Simulation summary

Cr2AlInSe6 (#8) by MS-B86bl (remark: doubtful: it includes the strain energy of another functional's geometry) → enthalpy of mixing ΔH_mix from the Cmc21 end members CrAlSe3 and CrInSe3 8.425 meV atom⁻¹